DFT results

Within rev-vdW-DF2, CH2CH* dissociation to CH2* + CH* on RuAl(100)-Al (remark: this method missed its lab check) is found to have a forward activation barrier from the adsorbed reactant of 1.96 eV.
Within r²SCAN+rVV10//rev-vdW-DF2, Al(C2H5)3(ads) → Al(C2H5)2(ads) + C2H5(ads) on θ-CuAl2(001) (Al termination, acetylacetonate precoverage 1.1 nm⁻²) (1.83 nm² cell, acac: acetylacetonate) (remark: the same calculation in rev-vdW-DF2 missed its lab check on clean surfaces' barriers; the surface itself rearranges; it may split as it lands) is found to have a forward activation barrier from the adsorbed reactant of 0.36 eV.